First-principles data

| Formula | Space group | System | Functional | Result |
|---|---|---|---|---|
| Hf2Zr3C5 | C2/m | (100) surface, 9.5 Å film | DFT (PBEsol) | E_surf 4.00 J m-2 |
| Ge2 Ni1 Y1 Zn1 | I-4m2 | (100) face, t_film = 4.0 Å | HISS | computed E_gap 0.00 eV |